We ran PBEsol on Ru5Mn3 [I4/mmm] (remark: not the ground state) and found that its net moment is 0.35 μB/atom.
We ran r2SCAN on sodium manganese dioxide (NaMnO₂) [P2/c, monoclinic] (uniaxial strain ∥ [001]: -0.75%) and found that its net moment is 0.00 μB/atom.
We ran BLYP on Ni₄Au₅ [C2/m, monoclinic] (remark: doubtful) and found that its net moment is 0.13 μB/atom.
We ran OFR2 on CoRh₃ [Pm-3m, cubic] (uniaxial strain ∥ [110]: +1.5%) and found that its net moment is 0.76 μB/atom.
We ran HISS on FePt2Zn [Pmmm] (spins parallel) and found that its net moment is 0.92 μB/atom.
When Co₃Zr [Pm-3m, cubic] (with the lattice vectors of ZrIr₃) is calculated with LDA, the net moment is 0.67 μB/atom.
We ran PBE+U on Mn2Cu3CoO6 [C2/m] and found that its net moment is 0.83 μB/atom.
When MnPd₈ [I4/mmm, tetragonal] (magnetic ordering: ferromagnetic) is calculated with PBEsol, the net moment is 0.58 μB/atom.